DFT results

Within rev-vdW-DF2, the reaction Mo(N(CH3)2)3(NH)* → Mo(N(CH3)2)3* + NH* on Mo/N-terminated β-Mo2N(001) is found to have a Mo-N distance in the transition state (breaking bond) of 3.32 Å, a magnitude of the transition state's imaginary frequency (rigid slab) of 44 cm-1, a net Bader charge on the adsorbate in the transition state of -1.03 e and a zero-point correction to the forward barrier of -0.04 eV.